1. amorphous InGaZnO4 of low density (5.53 g/cm³), In atom (bonded to 5 O; 3.82 Å from the defect) at an O vacancy (charge +2; the missing O was bonded to 2 In and 2 Ga; nearest metals In at 2.3 Å, Ga at 2.5 Å, In at 2.6 Å, Ga at 3.0 Å and Ga at 3.3 Å): LAK on r²SCAN geometries (remark: such values missed their lab check, which had only other elements; a learned potential made the glass) ¹¹⁵In C_Q -242 MHz